formula; space group; case; method; remark; highest phonon wavenumber at q = 0 (without LO–TO splitting) [cm⁻¹]
Sr2CuS3; Immm, No. 71; at the lattice parameters of Ba2CuS3; HSE12; without LO-TO splitting; 267
MgLaAlPb2; P3m1, No. 156; -; PET-OMat-S (machine-learned potential); without LO-TO splitting; 209
VW2; I4/mmm; -; DFT (r2SCAN); without LO-TO splitting; 312
GaAl4PSb4; R3m, No. 160; -; DFT (PBEsol); without LO-TO splitting; 414
HfNb2CN2; I4mm, No. 107; -; DFT (PBEsol); without LO-TO splitting; 675
dhcp Pd; P63/mmc; -0.8% uniaxial strain along [11-20]; hybrid DFT (HSE06); without LO-TO splitting; 218
SnPt2S4Se2; P3m1; -3% uniaxial strain along [1-100]; r2SCAN+D3(BJ); without LO-TO splitting; 352
Sb2Al2N3P; P3m1; -; DFT (r2SCAN); without LO-TO splitting; 790
Ba2SrIn; P4mm, No. 99; -; hybrid DFT (HSE06); without LO-TO splitting; 92
Be3PbS3Se; P3m1, No. 156; -; DFT (r2SCAN); without LO-TO splitting; 534
CsIF; I4/mmm, No. 139; -; DFT (PBEsol); without LO-TO splitting; 252
InGaS2Se; Cmc2_1, No. 36; under uniaxial strain of -2.25% in the [010] direction; HSE06+D3(BJ); without LO-TO splitting; 401